{"compound": "Bi2TiO5", "space_group": "#36", "method": "r²SCAN+rVV10", "average volume per atom [Å³/atom]": 15.0}
{"compound": "Rh3S8", "space_group": "#148", "method": "DFT (r2SCAN)", "volumetric mass density [g cm⁻³]": 5.11, "formation energy ΔEcp relative to the most competing phases [meV atom⁻¹]": -27, "atomization energy per atom [eV atom⁻¹]": 4.12, "total density of states (TDOS) at EF [per eV per atom]": 0.41}
{"compound": "MgAlSi(101) surface", "space_group": "#62", "method": "DFT (r2SCAN)", "vacuum work function [eV]": 3.72}
{"compound": "Li4MgAu(10-10) surface", "space_group": "#156", "method": "DFT (r2SCAN)", "surface energy [J m⁻²]": 0.57}